RuSi (ruthenium monosilicide) (Pm-3m), bound S–vacancy pair, with the vacancy on the Si site,
functional: r2SCAN+rVV10 on rescaled r2SCAN geometries
remark: not checked against measurements; the small cell strains the interstitial, raising its energy
log10 of the vacancy concentration per host atom required to trap 50% of the S at 100 °C: -61.4
log10 of the vacancy concentration per host atom required to trap 50% of the S at 400 °C: -34.1
log10 of the vacancy concentration per host atom required to trap 50% of the S at 800 °C: -21.4

low-density a-InGaZnO4 model with ρ = 5.53 g·cm⁻³, O atom (bonded to 2 Ga and 1 Zn; 2.84 Å from the defect) at an O vacancy holding one H (charge +1; as H on metal; the missing O was bonded to 3 In and 1 Ga; nearest metals Ga at 1.9 Å, In at 2.3 Å, In at 2.4 Å, In at 2.5 Å and In at 3.0 Å)
functional: DFT-r2SCAN
remark: such values missed their lab check; a learned potential made the glass
C_Q(¹⁷O): 4.81 MHz
quadrupolar asymmetry: 0.58

interstitial H in amorphous In-Ga-Zn oxide (In:Ga:Zn = 2:1:3), charge -1, as a hydroxyl whose O is bonded to Zn at 2.00 Å, In at 2.16 Å, In at 2.29 Å, with the next O 1.49 Å from H
functional: DFT-r2SCAN
remark: a learned potential made the glass; this method's wavenumbers just missed their lab check
calculated harmonic O-H stretch frequency: 2794 cm⁻¹
r(O–H): 1.010 Å
H Bader charge: 0.63 e

Au2Y (I4/mmm)
functional: DFT-r2SCAN
remark: not checked against measurements
Y s-state weight in the summed PDOS at EF: 9 %
percentage Y p character of the projected density of states at the Fermi level: 4 %
Y d-orbital share of the PDOS at EF: 51 %
Au s-state weight in the summed PDOS at EF: 8 %
percentage Au p character of the projected density of states at the Fermi level: 21 %
Au d-orbital share of the PDOS at EF: 7 %

CuYP2 (P4/nmm), r2SCAN-optimized geometry
functional: r2SCAN+SOC + Boltzmann transport with a constant relaxation time
remark: the same calculation in r2SCAN missed its lab check on Hall coefficients for a constant mean free path; the mean Hall coefficient's sign depends on the scattering that is assumed; so anisotropic that a polycrystal's value can lie far from the mean; numerically unsure, as it hardly conducts in one direction
weak-field ordinary Hall coefficient at 295 K with the magnetic field along the a axis: -5.81 ×10⁻¹⁰ m³/C
ordinary Hall resistivity per unit field ρH/B at 295 K for weak B along c (negative for electron-like conduction): 0.730 ×10⁻¹⁰ m³/C
ordinary RH at 295 K (low-field limit, directional average, negative if electron-like): -3.63 ×10⁻¹⁰ m³/C

aqueous reaction Si(NH2)2F-NHSiH3 + HF2⁻ (Si–N scission, SiN_x cluster model), plus 6 explicit H2O, etchant conc. 1 M, proceeding associatively
functional: ωB97M-V/C-PCM//B3LYP-D4
remark: this method missed its lab check; the change with temperature is unreliable; probably overstates the barrier, as another protonated group would leave first; ωB97M-V's Si-N barriers are far below those from measured etch rates
log10 of the pseudo-first-order Eyring rate constant per bond in s⁻¹ at 80 °C and 1 mol/L etchant: 3.2

O vacancy in the vicinity of the a-InGaZn4O7/a-HfO2 interface, 5.5 Å into the amorphous HfO2 from interface 2, total charge +2, reaction: H in the O vacancy + H on a nearby anion → the vacancy + H2
functional: DFT-HSE06
remark: one path at one site in one model; the H2 is bound to the site; more than one step, with one saddle converged; not checked against measurements
reverse activation energy: 0.36 eV

aqueous cleavage of the In-O bond of In(OH)2(H2O)-OZn(OH)(H2O)2 (a cluster model of an oxide of In, Ga, Zn or Sn, such as IGZO or ITO) by H2O2 (keeping its O-O bond), 1 M etchant, 3 more waters treated explicitly, bond from the metal to the incoming group forms first
functional: ωB97M-V/SMD//B3LYP-D4
remark: this method missed its lab check; the metal has fewer neighbors than in many solids, so may react far more easily than its film; the metal may hold too few waters; ωB97M-V's barriers on metals are below measured ones; forms with a further bridge, which can be much lower, were left out
Gibbs free energy of activation ΔG‡ at 25 °C for the greatest climb from the reactants or any previously reached minimum: 43.0 kJ mol⁻¹
log10 of the pseudo-first-order Eyring rate constant per bond in s⁻¹ at 25 °C and 1 mol/L etchant: 5.3

interstitial H in amorphous In-Sn oxide (In:Sn = 9:1), 153-atom sample no. 5
functional: HSE06 (relaxed in HSE06)
remark: a learned potential made the glass; not checked against measurements; the RPA puts such levels lower in energy
Ec − E(+1/-1) between the ground-state sites of the two charge states (q = -1: hydride only): -1.50 eV
energy separation EC − ET for the +1/-1 transition between the lowest-energy sites of the two charge states: -1.19 eV

a-InGaZnO (In:Ga:Zn = 1:3:2), O atom (of a hydroxyl; neighbours Zn at 2.02 Å (which has 4 O), Ga at 2.14 Å (6 O), In at 2.28 Å (5 O); H at 0.972 Å; 0.97 Å from the defect) at interstitial H (charge +1; as a hydroxyl; nearest metals Zn at 2.4 Å, Zn at 2.5 Å, Ga at 2.6 Å, Zn at 2.7 Å and In at 2.7 Å), spectral broadening 1 eV, measured ZnO peak used as the energy calibration standard
functional: r2SCAN with half a core hole
remark: such values missed their lab check; a learned potential made the glass
O K-edge absorption onset at a cross section of 0.25 Mb: 533.62 eV
O K-edge XAS centroid (528–548 eV): 540.09 eV
X-ray absorption peak energy Ep (O K edge, 1st of 3 peaks): 537.1 eV
absorption peak position E_peak at the O K edge (peak 2 of 3): 540.1 eV
position of the 3rd of 3 oxygen K-edge X-ray absorption peaks: 543.6 eV

methyl-terminated amorphous SiO2 with residual OH (2.8 Si-CH3 and 1.4 OH per nm²), a model of SiOCH, reaction tBuCOOH → C5H10O2(CH3)* (in which the surface's Si-C bond parts, with what it took from the surface in brackets; tBuCOOH = pivalic acid), A = 1.45 nm², P = 10 Pa
functional: transition-state theory on rev-vdW-DF2//r2SCAN+rVV10
remark: this method missed its lab check on sticking probabilities; one patch of a glass that a learned potential made; the slab may have a lower form; with estimated vibrations
log10 of the net rate per site in s⁻¹ at 150 °C, ignoring competing reactions: -31.3
log10 of the net rate per site in s⁻¹ at 250 °C, ignoring competing reactions: -25.6
log10 of the net rate per site in s⁻¹ at 350 °C, ignoring competing reactions: -21.7
log10 of the net rate per site in s⁻¹ at 450 °C, ignoring competing reactions: -18.9

gaseous SiF4(NHMe2), name: (dimethylamine)tetrafluorosilicon
functional: r2SCAN-D4//ωB97X-D3(BJ)
remark: not checked against measurements
ionisation energy (vertical): 11.14 eV
IE_ad (cation made up of loosely associated fragments): 8.29 eV

amorphous HfO2 with 6.7 OH per 100 Å² of surface, reaction GeH4 → GeH3* + H*, 1.19 nm² supercell
functional: HSE06-D3(BJ)//r2SCAN+rVV10
remark: r2SCAN+rVV10 missed its lab check on barriers; one patch of a glass that a learned potential made
activation energy Ea referenced to the adsorbed state: 1.38 eV
TS energy relative to separated reactants: 0.86 eV

free-standing β-Ga2O3 (100) slab (C2/m phase) with 6 cation layers, indices based on a 12.2 × 3.0 × 5.8 Å unit cell, 2×1 supercell, coverage of 2 H2O per 35 Å² on each side
functional: r2SCAN+rVV10
remark: not checked against measurements; sensitive to the arrangement of H
mean cation–O bond length for 3-coordinate O on the lower-vacuum-level side: 1.96 Å
average Bader charge of O bonded to 3 cations at the surface with the lower vacuum level: -1.30 e
average bond length of H2O bonded to 1 cation on the surface with the lower vacuum level: 2.22 Å
mean net charge per H2O from Bader analysis (bound to 1 cation, lower-vacuum-level face): 0.03 e

a-InGaZnO (In:Ga:Zn = 2:2:1), O atom (bonded to 2 In and 1 Ga; 3.69 Å from the defect) at interstitial H (charge +1; as a hydroxyl; nearest metals Ga at 2.3 Å, Ga at 2.5 Å, Zn at 2.6 Å, In at 2.7 Å and Zn at 3.2 Å)
functional: DFT-r2SCAN
remark: such values missed their lab check; a learned potential made the glass
C_Q(¹⁷O): 2.84 MHz
quadrupolar asymmetry: 0.79

gaseous InF(NH2), name: amidofluoroindium
functional: ωB97M-V//ωB97X-D3(BJ)
positive-ion energy change on relaxing from the neutral's geometry: -1.12 eV
E(anion, optimized) − E(anion, neutral geometry): -0.37 eV

gaseous ZrCl, name: zirconium monochloride
functional: ωB97M-V//ωB97X-D3(BJ)
remark: a ground state's spin is unsure
spin degeneracy of the electronic ground state: 4

a-InGaZnO (In:Ga:Zn = 3:1:1), O atom (bonded to 4 In; 2.82 Å from the defect) at an O vacancy (charge 0; the missing O was bonded to 3 In; nearest metals In at 1.9 Å, In at 1.9 Å, In at 2.0 Å, Ga at 3.5 Å and In at 3.8 Å)
functional: HSE06 on r2SCAN geometries
remark: such values missed their lab check; a learned potential made the glass
C_Q(¹⁷O): -3.18 MHz

TaP (tantalum monophosphide) (I4_1md), isolated 0.57 nm thick (001) slab, thickness: 4 atomic layers, surfaces: nonequivalent, top termination: Ta
functional: RPBE on rescaled r2SCAN geometries
remark: not checked against measurements
energy per atom relative to the bulk crystal at 0 K: 0.804 eV/atom
excess energy per unit nominal surface area at 0 K: 2.30 J m-2

an O vacancy with added F near the interface of Al2O3 on GaN(0001), 0.8 Å into the amorphous Al2O3 from interface 1, the Ga face, (0001), of GaN against Al2O3
functional: DFT-r2SCAN
remark: one site in one model; a lower structure may be missing; not checked against measurements
defect passivation energy with a reservoir of F2 molecules and a mid-gap Fermi level in GaN (negative for an exothermic reaction): -5.46 eV
passivation reaction energy (negative if exothermic) from HF, releasing 1/2 H2 (Fermi level at mid-gap of GaN): -2.64 eV

reaction Ti(CH3CH(CH3)O)2* + H* → Ti(CH3CH(CH3)O)* + CH3CH(CH3)OH* on Si-terminated C49-TiSi2(021) (axes a < c < b)
functional: harmonic transition-state theory on RPBE//rev-vdW-DF2
remark: the surface itself rearranges; only an estimate, as no saddle converged
log10 of the forward reaction rate per site in s⁻¹ at unit coverages and 200 °C: 1.4
log10 of the forward reaction rate per site in s⁻¹ at unit coverages and 300 °C: 3.7
log10 of the forward reaction rate per site in s⁻¹ at unit coverages and 400 °C: 5.3

diamond cubic Si (Fd-3m), Sb on Si's site next to a vacancy of Si, charge 0, spin 1/2, about Cs symmetry, nucleus: Si with 3 Si at 2.34 to 2.35 Å, with the most spin
functional: DFT-HSE06
remark: the ground state is unsure; the isotropic part lacks core polarization
isotropic HFCC of ²⁹Si: -311 MHz
²⁹Si anisotropic HFCC A_aniso (A∥ = A_iso + 2A_aniso): -55.8 MHz

bare Ru(0001), reaction [C2H5O]* + HfCl4 → Cl* + [C2H5O]HfCl3* at a full inhibitor layer of ethanol (bound by EtOH → C2H5O* + ½ H2; 5.7 per nm²), less one molecule per cell,, 1.57 nm² cell
functional: r2SCAN+rVV10
remark: an unconfirmed saddle
net Bader charge of the reacting Ru atom at the TS: 0.16 e
net Bader charge of the reacting O atom at the TS: -1.21 e
net Bader charge of the reacting Hf atom at the TS: 2.46 e
net Bader charge of the reacting Cl atom at the TS: -0.55 e

gas-phase ion-pair formation e⁻ + GeH2Et2 → GeHEt2⁺ + H⁻ + e⁻
functional: CCSD(T)//ωB97X-D3(BJ)
remark: not checked against measurements
0 K thermochemical threshold energy: 9.52 eV

isolated slab with 8 metal-atom layers built from bulk ferroelectric Pca21 ZrO2 in the (101) orientation, polar axis c, in-plane lattice relaxed, with areas as cut, with 1 × (OH⁻ added on the positive face and H⁺ added on the negative face) per 37 Å² cell
functional: r2SCAN+rVV10
remark: not checked against measurements; sensitive to the arrangement of H; the k-mesh can miss a band edge
electron affinity χ of the positively poled surface, referenced to the bulk conduction band minimum: 1.81 eV
bulk-referenced electron affinity (negative polarization face): 1.89 eV

gaseous InMeBr2, name: dibromo(methyl)indium
functional: r2SCAN-D4//ωB97X-D3(BJ)
remark: not checked against measurements
ionisation energy (vertical): 9.62 eV
IE_ad: 9.36 eV
VEA: 0.40 eV
electron affinity E(optimized neutral) − E(optimized anion): 1.76 eV
anion VDE: 2.62 eV

polar Pca2₁ ZrO2 with cation-site fractions of 6.25% Y and 6.25% Ta, cell and ions relaxed to zero stress, single Zr28Y2Ta2O64 SQS cell, single-domain state, 1 along the long axis, 3 along P measured from the fluorite phase
functional: DFT-r2SCAN
remark: not checked against measurements
elastic stiffness constant C11: 340 GPa
elastic stiffness constant C22: 381 GPa
elastic stiffness constant C33: 372 GPa
elastic stiffness constant C23: 124 GPa
elastic stiffness constant C13: 100 GPa
elastic stiffness constant C12: 131 GPa

K–Ta pair (neutral atoms, isolated), lowest electronic state found, relative to the separated-atom limit
functional: scalar-relativistic ωB97M-V
remark: not checked against measurements; lacks spin-orbit coupling, which matters here
interaction potential at an internuclear distance of 1.6 Å: 13.44 eV
interaction potential at an internuclear distance of 1.8 Å: 6.275 eV
interaction potential at an internuclear distance of 2 Å: 3.062 eV
interaction potential at an internuclear distance of 2.2 Å: 1.557 eV
interaction potential at an internuclear distance of 2.4 Å: 0.596 eV
interaction potential at an internuclear distance of 2.6 Å: 0.007 eV

gaseous SiH2(OSiH3)⁻, singlet, anion of: dihydrido(siloxo)silicon
functional: ωB97X-D3(BJ)
Si(center)–H(ligand) distance: 1.550 Å
Si(center)–O(ligand) distance: 1.775 Å
H-Si-H angle (at the central atom): 92 degrees
smallest H-Si-O angle (at the central atom): 97 degrees
largest H-Si-O angle (at the central atom): 98 degrees

a-GaZnO (Ga:Zn = 2:1), O atom (bonded to 3 Ga at 1.83 to 2.04 Å), defect-free, melt-quenched sample 1
functional: DFT-r2SCAN
remark: such values missed their lab check; a learned potential made the glass
C_Q(¹⁷O): 5.57 MHz
quadrupolar asymmetry: 0.45

gas-phase dissociation AlMe(nBu) → AlMe + nBu
functional: r2SCAN-D4//ωB97X-D3(BJ)
remark: not checked against measurements
bond dissociation energy (BDE) at 0 K: 1.79 eV

gaseous Mn(allyl)2, name: bis(allyl)manganese
functional: ωB97X-D3(BJ)
remark: a ground state's spin is unsure
net Hirshfeld charge on the Mn atom: 0.25 e
least positive Hirshfeld charge on one allyl ligand: -0.17 e
most positive Hirshfeld charge on one allyl ligand: -0.08 e
Hirshfeld ρs(Mn): 3.10
lowest Hirshfeld spin population on one allyl ligand: -0.11
highest Hirshfeld spin population on one allyl ligand: 0